## gaseous YCp2Br, name: bromobis(cyclopentadienyl)yttrium
ωB97X-D3(BJ) results
charge on the Y atom from Hirshfeld population analysis (HPA): 0.57 e
Hirshfeld partial charge on each cyclopentadienyl group: -0.11 e
charge on the Br atom from Hirshfeld population analysis (HPA): -0.35 e